{"formula": "Sc4GeAsTe2", "sg": "P2/m", "case": "arsenic-site tin, 1 in 4", "xc": "PET-MAD-S 1.6 (machine-learned potential)", "substitution energy [eV]": 2.22}